Computed values

LuNiIn2 (Cmcm), (130) surface | r2SCAN meta-GGA | adsorption energy of whole CH4 in r2SCAN -0.23 eV
PrGeBO5 (P31, trigonal) | r2SCAN meta-GGA | volume 12.0 Å³ per atom
Pb2O3 (P-31m) | HSE06 hybrid DFT | computed band gap 2.77 eV
ZrGe8Si3Se24 (P1, triclinic) | HSE06 hybrid DFT | computed band gap 2.26 eV